La$_{2}$MnZrS$_{6}$ (space group P2$_{1}$/c) by r²SCAN and HSE06 => electronic dielectric constant 7.20, vibrational part of the static dielectric constant 18.8, RI 2.68, birefringence Δn 0.096, reflectivity below the band gap 0.209, electronic contribution to the polarizability 36.5 Å³ per formula unit